{"formula": "RuCp2 adsorbed on Si(111), with one H on each top Si atom", "case": "undissociated, 0.87 molecules/nm²", "xc": "r²SCAN+rVV10", "shortest adsorbate-surface Ru(ads)···H(surf) contact (non-bonded) [Å]": 3.14}